| Crystal | Space group | System | Functional | Result |
|---|---|---|---|---|
| Sr2RhZn | R3m | - | DFT-r2SCAN | density of states within about 0.4 eV of the Fermi level 0.581 states/eV per atom |
| tetragonal Mn2CoAl3 | No. 123 | - | DFT-r2SCAN | density of states within about 0.4 eV of the Fermi level 0.432 states/eV per atom; spin polarisation near the Fermi level -30.34 %; largest spin moment on one atom 2.888 μB |
| delafossite PdCoO2 | - | point defect Sb_Pd, substitution level 1/7 | DFT-HSE06 | density of states within about 0.4 eV of the Fermi level 0.137 states/eV per atom |
| rhombohedral barium bismuth oxide | - | - | DFT-PBEsol | density of states within about 0.4 eV of the Fermi level 0.072 states/eV per atom |
| SrCuP | P-6m2 | neutral He interstitial, 24-atom cell | HSE12s | density of states within about 0.4 eV of the Fermi level 0.086 states/eV per atom |
| tetragonal CaPt2AlGe | No. 129 | point defect V_Al^0, 30-site supercell | DFT-PBEsol | density of states within about 0.4 eV of the Fermi level 0.508 states/eV per atom |
| YNiGa | Pnma | - | optB86b-vdW | density of states within about 0.4 eV of the Fermi level 0.709 states/eV per atom |
| TiCu3Ag5 | Imm2 | - | HSEsol | density of states within about 0.4 eV of the Fermi level 0.372 states/eV per atom; spin polarisation near the Fermi level 22.22 %; largest spin moment on one atom 1.282 μB |
| tetragonal Ca2ZnGa4Al3 | No. 115 | point defect Ga_i^0, 30-site supercell | r2SCAN+D3(BJ)-ATM | density of states within about 0.4 eV of the Fermi level 0.243 states/eV per atom |
| orthorhombic CoNi3Cu2Al6 | No. 38 | - | BLYP | density of states within about 0.4 eV of the Fermi level 0.383 states/eV per atom |
| tetragonal GdCo9Si2 | No. 141 | point defect Mn_Co (12-fold site), substitution level 1/18 | DFT-PBEsol | density of states within about 0.4 eV of the Fermi level 1.162 states/eV per atom; spin polarisation near the Fermi level -32.96 %; net spin moment of the cell 33.54 μB; largest spin moment on one atom 6.859 μB |
| HfSeTe | Pm | - | rev-vdW-DF2 | density of states within about 0.4 eV of the Fermi level 0.161 states/eV per atom |
| tetragonal Co2ZrSi2 | No. 139 | point defect Pd_Co, substitution level 1/10 | vdW-DF2 | density of states within about 0.4 eV of the Fermi level 0.590 states/eV per atom |
| trigonal Ti10Ga6C | No. 162 | point defect Zn_Ga, substitution level 1/18 | DFT-HSE06 | density of states within about 0.4 eV of the Fermi level 0.604 states/eV per atom |
| tetragonal Ca2Cu4Si3P | No. 99 | point defect C_P, substitution level 1/4 | AM05 | density of states within about 0.4 eV of the Fermi level 0.273 states/eV per atom |
| tetragonal CrIr2Rh | No. 139 | point defect Rh_Cr^0, 32-site supercell | DFT-r2SCAN | density of states within about 0.4 eV of the Fermi level 0.986 states/eV per atom; spin polarisation near the Fermi level 6.68 %; net spin moment of the cell 11.23 μB; largest spin moment on one atom 2.272 μB |